compound	system	functional	remark	total electron-impact ionization cross section at 70 eV [Å²]	total electron-impact ionization cross section at 100 eV [Å²]	total electron-impact ionization cross section at 200 eV [Å²]	total electron-impact ionization cross section at 500 eV [Å²]	total electron-impact ionization cross section at 1000 eV [Å²]
gaseous Mo(O)H2	name: dihydridooxomolybdenum	binary-encounter-Bethe (BEB) theory on G0W0 levels//ωB97X-D3(BJ)	not checked against measurements	7.55	7.41	6.00	3.61	2.21
gaseous SiClI2	name: chlorodiiodosilyl radical	binary-encounter-Bethe (BEB) theory on G0W0 levels//ωB97X-D3(BJ)	not checked against measurements	17.4	15.9	11.6	6.34	3.73
gaseous SbH2(NHtBu)	name: (tert-butylamido)dihydridoantimony	binary-encounter-Bethe (BEB) theory on G0W0 levels//ωB97X-D3(BJ)	not checked against measurements	20.0	19.1	14.7	8.43	5.06
gaseous TeBr(NH2)	name: amidobromotellurium	binary-encounter-Bethe (BEB) theory on G0W0 levels//ωB97X-D3(BJ)	not checked against measurements	12.6	11.7	8.71	4.86	2.89
gaseous SbCl2I	name: dichloroiodoantimony	binary-encounter-Bethe (BEB) theory on G0W0 levels//ωB97X-D3(BJ)	not checked against measurements	16.6	15.4	11.4	6.29	3.72
gaseous BMe	name: methylboron	binary-encounter-Bethe (BEB) theory on G0W0 levels//ωB97X-D3(BJ)	not checked against measurements	5.44	5.16	3.94	2.25	1.35
gaseous Si(SiH3)F	name: fluoro(silyl)silicon	binary-encounter-Bethe (BEB) theory on G0W0 levels//ωB97X-D3(BJ)	not checked against measurements	9.18	8.69	6.68	3.85	2.32
gaseous AsH(OiPr)2	name: diisopropoxyarsine	binary-encounter-Bethe (BEB) theory on Hartree-Fock orbitals with an ωB97M-V threshold	not checked against measurements	21.9	21.6	17.4	10.3	6.28